Computed values

Within B2GP-PLYP-D3(BJ)//ωB97X-D3(BJ), the gas-phase electron–PHBr collision process yielding the PBr⁺ fragment ion, a neutral H atom and 2 free electrons (remark: not checked against measurements) is found to have a thermochemical reaction threshold ΔE(0 K) of 11.90 eV. Within r2SCAN-D4//ωB97X-D3(BJ), the gas-phase dissociative electron attachment e⁻ + ReOF5 → ReOF4 + F⁻ (remark: not checked against measurements) is found to have a thermochemical reaction threshold ΔE(0 K) of -0.06 eV.